Q: What does r2SCAN+rVV10 give for tetragonal (P42/nmc) HfO2 with Gd on 6.25% of the cation sites and compensating vacancies on 1.56% of the O sites (clamped to the polar phase's (111) plane at +2% biaxial strain, in its own lowest orientation, one quasi-random Hf30Gd2O63 cell) (remark: the tetragonal cell is distorted, and is tetragonal only on average)?
A: The calculated density is 10.240 g cm⁻³ and the ω_eff of the polar phonons is 257 cm⁻¹.

Task: estimate the r2SCAN+rVV10 result for the reaction Si-O + H2O → Si-OH + H-O of one molecule with one Si-O bond in vitreous SiO₂ (lowest found in a search over such bonds) (remark: barely checked against measurements; a learned potential made the glass; probably about 0.2 eV too low, to judge by coupled cluster on molecules; the attacked bond doesn't fully break).
Answer: relative TS energy ΔE_TS (w.r.t. the gas-phase reactant and guest-free glass) 0.35 eV

Task: estimate the optB86b-vdW result for an antiparallel bilayer of CdBr2 on InSe in AbbA BaC stacking (sites lettered from the bottom, anions in capitals, strained to a common lattice) (remark: not checked against measurements; sensitive to the choice of valence shells).
Answer: vdW gap d_vdW (atomic plane to atomic plane) 3.130 Å

Task: estimate the HSE06-D3(BJ)//r2SCAN+rVV10 result for the reaction Cl* + H* → HCl(g) (recombinative desorption) at the two atoms of one dimer (Si-Cl and Si-H) on H-precovered Si(001)-(2×1), reaction site excepted, with one Sn atom as the nearest non-bonded top-layer neighbour of like type (2.36 nm² cell) (remark: not checked against measurements).
Answer: energy change of reaction, final state = separated products 3.03 eV

Q: What does r2SCAN-D4//PBE0-D3(BJ) give for the gas-phase reaction HfEtCl3 → HfHCl3 + C2H4 (remark: not checked against measurements)?
A: The 298 K reaction enthalpy is 148.0 kJ mol⁻¹.

Q: What does HSE06 give for Zr on Si's site in beta-Si3N4 (P63/m) (in its lowest form at each charge) (remark: not checked against measurements)?
A: The ΔE^f (q = 0, hydrostatic, ΔV/V_0 = -1.5%) is 304 meV, the ΔE^f (q = 0, hydrostatic, ΔV/V_0 = +1.5%) is -299 meV, the formation energy at -2% (001) biaxial strain relative to the unstrained crystal, q = 0 is 480 meV, the formation energy at +2% (001) biaxial strain relative to the unstrained crystal, q = 0 is -542 meV, the change in defect formation energy at -1% strain under uniaxial stress along [100] for charge state 0, most favorable orientation is 43 meV and the change in defect formation energy at +1% strain under uniaxial stress along [100] for charge state 0, most favorable orientation is -133 meV.

Task: estimate the r2SCAN+rVV10//rev-vdW-DF2 result for the reaction Ru(PF3)5(g) + 3 CH3CH2I(g) + 15 H2(g) → Ru(s) + 3 C2H4(g) + 5 PH3(g) + 15 HF(g) + 3 HI(g) (remark: this method missed its lab check, putting depositions too far uphill).
Answer: reaction energy (electronic) 14.19 eV, reaction Gibbs energy at 200 °C with all gaseous species at partial pressures of 1 bar 8.27 eV, reaction Gibbs energy at 300 °C with all gaseous species at partial pressures of 1 bar 6.94 eV and reaction Gibbs energy at 400 °C with all gaseous species at partial pressures of 1 bar 5.65 eV

Q: What does r2SCAN give for an O atom (bonded to 3 Zn; to 4 Zn without the defect; 1.49 Å from the defect) at interstitial H (charge -1; as a hydroxyl; nearest metals Zn at 2.3 Å, Zn at 2.3 Å, Zn at 2.4 Å, Zn at 2.5 Å and Zn at 2.7 Å) in amorphous In-Zn mixed oxide with a molar In-to-Zn ratio of 1:3 (remark: not checked against measurements; a learned potential made the glass; it may ionize in a larger cell; metals trap two of the electrons, and in HSE06 such forms are almost never as stable as charge +1; includes a lasting rearrangement of the glass; without the cell's charged background, about 0.2 eV higher per unit of positive charge; with the core hole its sign may differ)?
A: The O 1s XPS binding energy shift (initial-state approximation) referenced to the mean of all O sites in the defect-free film is -0.53 eV and the O 1s binding energy shift in the initial-state approximation, relative to the same atom without the defect is -0.55 eV.

Q: What does r2SCAN+rVV10//rev-vdW-DF2 give for CH₂CHCHCH on the N/Ti-terminated (100) surface of TiN (remark: the same calculation in rev-vdW-DF2 missed its lab check)?
A: The E_f (vs. CH₄(g), H₂(g)) is 5.24 eV.

Q: What does r2SCAN on r2SCAN+rVV10 geometries give for a C atom (bonded to 3 H and C) of intact adsorbed acetic acid on uncovered (111) face of aluminum (coverage 0.91 per nm²)?
A: The initial-state Bader charge of C (no core hole) is 0.03 e, the Bader charge of C with the core hole (hole charge included) is -1.10 e and the core-hole-induced increase in the adsorbate's Bader electron count (overestimates CT) is 0.37.

Q: What does r2SCAN give for interstitial H in the near-interface region of the Al₂O₃/GaN(0001) system (4.6 Å into the amorphous Al2O3 from interface 2, the N face, (000-1), of GaN against Al2O3, bonded to 1 O at charge +1, bonded to 1 Al at charge -1) (remark: one site in one model; its depth differs with its charge; the same calculation in HSE06 missed its lab check)?
A: The effective correlation energy U_eff at charge state 0 is -3.18 eV.

Task: estimate the RPBE ΔSCF on r2SCAN+rVV10 geometries result for an F atom (bonded to Ti; one of 2 alike) of intact adsorbed TiF4 on uncovered (111) face of iridium (coverage 0.98 per nm²) (remark: its lab check passed, but had no case like this).
Answer: BE(F 1s) relative to the Fermi edge with single-line experimental calibration 683.29 eV

Task: estimate the ωB97M-V/SMD//B3LYP-D4 result for the aqueous cleavage of the Si-O bond of SiF-O at a corner of the cage Si4O6, whose other corners bear H (a cluster model of SiO2) by water (3 further explicit waters, in pure water, associative path) (remark: this method missed its lab check).
Answer: Gibbs free energy barrier at 25 °C (largest rise from the reactants or any preceding minimum) 29.5 kJ mol⁻¹ and common logarithm of the transition-state theory (TST) rate per bond per second in pure water at 25 °C 7.6

Task: estimate the RPBE//rev-vdW-DF2 result for the decomposition of surface-bound MoO₂Br to surface-bound MoO₂ and bromine adatom on Mo(110) (remark: an earlier saddle may be higher).
Answer: forward activation barrier from the adsorbed reactant 0.22 eV

Task: estimate the HSE06 on r2SCAN geometries result for a Ga atom (neighbours O at 1.82, 1.84 and 1.95 Å; nearest metal Zn at 2.69 Å; 2.47 Å from the defect) with the most spin in its sphere at an O vacancy holding one H (charge 0; as H on metal; the missing O was bonded to 3 In and 1 Ga; nearest metals In at 2.2 Å, Ga at 2.5 Å, In at 2.7 Å, In at 2.9 Å and Zn at 3.4 Å) in amorphous In-Ga-Zn-O (In:Ga:Zn = 5:1:6) (remark: a learned potential made the glass; it may ionize in a larger cell; this form is never the stable one in HSE06).
Answer: site-projected s spin magnetisation (PAW sphere) 0.069 electrons, spin-up minus spin-down p occupancy of the atom's PAW sphere 0.082 electrons and d-projected spin population within the atomic PAW sphere 0.020 electrons

Task: estimate the HSE06 at r2SCAN's lattice result for the oxygen-silicon pair (Oᵢ–Si_Ga) in indium gallium zinc oxide (P2/m, monoclinic) (Ga and Zn ordered in rows, charge +1, C1 but nearly Cs symmetry, local vibrational mode: the 2nd highest of 4, mainly a stretch of O-Si) (remark: its lab check passed, but had no case like this).
Answer: harmonic vibrational frequency 796 cm⁻¹